First-principles data

Compound	Symmetry	Case	Method	Remark	Maximum power factor per unit relaxation time (PF/τ) at 300 K [×10¹⁰ W/(m K² s)]	Maximum power factor per unit relaxation time (PF/τ) at 600 K [×10¹⁰ W/(m K² s)]	Maximum power factor per unit relaxation time (PF/τ) at 900 K [×10¹⁰ W/(m K² s)]
SmAlGe	I41md	positive charge carriers (holes)	HSE06	-	19	55	81
Ag2CdSiTe2Se2	Fmm2	conduction electrons	r2SCAN+SOC	The undoped crystal's own electrons and holes change the coefficient by 10 μV/K or more up to 10¹⁸ per cm³ at 600 K and up to 10¹⁸ at 900 K, and the second set's often at heavier doping and lower temperature too. Those values hang on the gap, and on giving electrons and holes the same relaxation time. r2SCAN usually makes a gap too narrow. HSE06 gives these bands a gap of 0.91 eV	2.1	7.9	17